Simulation summary

- ScUO3 in Imma: r2SCAN formation energy -3.47 eV/atom
- Mn4NiSb5 in P-6m2: r2SCAN formation energy -0.23 eV/atom
- Cs2BeSiO4 in Cm: r2SCAN+rVV10 formation energy -2.64 eV/atom
- Cs2MnP2O7 in Cm: HSE06 formation energy -2.34 eV/atom
- RbBe2CN3 in Amm2: r2SCAN+rVV10 formation energy -0.83 eV/atom
- SrCa2AsN in Pnma: r2SCAN formation energy -1.21 eV/atom
- CsFeSnF6 in F-43m: r2SCAN+U formation energy -2.62 eV/atom
- SbSiI7 in P-3: r2SCAN+rVV10 formation energy -0.36 eV/atom
- Os3As4Te2 in P21/c: r2SCAN+rVV10 formation energy -0.28 eV/atom
- Ta3Te2 in I4/mmm: r2SCAN+rVV10 formation energy -0.29 eV/atom
- RbCuCl2 in Pa-3: r2SCAN formation energy -1.39 eV/atom
- Cs3NbTe4 in P-421c: r2SCAN formation energy -1.04 eV/atom
- LiAsO2 in P21/c: r2SCAN formation energy -1.71 eV/atom
- Cs2NaAgCl6 in I4/mmm: r2SCAN+rVV10 formation energy -1.58 eV/atom
- 4H-SrMnO3 in P63/mmc: r2SCAN formation energy -2.63 eV/atom
- InAl3P4 in P63mc: HSE06 formation energy -0.63 eV/atom